Calculated properties

* CaPt2O4 (space group P42/mmc): r2SCAN mean Bader basin volume V$_{Bader}$ of Ca 11.1 Å3, mean Bader basin volume V$_{Bader}$ of Pt 15.0 Å3, mean Bader basin volume V$_{Bader}$ of O 12.6 Å3
* CdCrF$_{6}$K (space group P$\bar{3}$1c, no. 163): r²SCAN+U mean Bader basin volume V$_{Bader}$ of K 20.7 Å3, mean Bader basin volume V$_{Bader}$ of Cd 15.2 Å3, mean Bader basin volume V$_{Bader}$ of Cr 7.5 Å3, mean Bader basin volume V$_{Bader}$ of F 16.5 Å3